Within r2SCAN+rVV10, Ag(111) on a LaScO$_{3}$(100) substrate (remark: this method failed a lab check: a work of adhesion's change between two substrates) is found to have a W$_{sep}$ of 0.87 J/m², a work of adhesion (capped at twice the metal surface energy) of 0.87 J/m² and a wetting angle of 107 °.

Within r2SCAN+rVV10, V(110) on LaAlO3(10−10) (rhombohedral perovskite structure) (remark: the interface didn't stay intact; this method failed a lab check: a work of adhesion's change between two substrates) is found to have a W$_{sep}$ of 2.17 J/m², a work of adhesion (capped at twice the metal surface energy) of 2.17 J/m² and a wetting angle of 105 °.